Computed values

At the a dielectric-dependent hybrid+SOC level, NaₓAg₁₋ₓTaO₃ (x = 0.5)/K₀.₅Ag₀.₅Ta₀.₂₅Nb₀.₇₅O₃ (substrate: SrTiO₃(001)) shows a hole barrier from Na₀.₅Ag₀.₅TaO₃ into K₀.₅Ag₀.₅Ta₀.₂₅Nb₀.₇₅O₃ of 0.039 eV, a calculated Eg(Na₀.₅Ag₀.₅TaO₃) of 3.477 eV and a calculated Eg(K₀.₅Ag₀.₅Ta₀.₂₅Nb₀.₇₅O₃) of 2.705 eV.